Cu4Sn6Zr3 (space group I4/mmm) was studied in r²SCAN, where its absorption of a small sphere in water (400 to 700 nm) equals 12 μm²/μm³ and its absorption of a small sphere in water (700 to 1350 nm) equals 4.1 μm²/μm³.
Within r²SCAN, AlCuTi (space group Cmcm) is found to have an absorption of a small sphere in water (400 to 700 nm) of 15 μm²/μm³ and an absorption of a small sphere in water (700 to 1350 nm) of 5.4 μm²/μm³.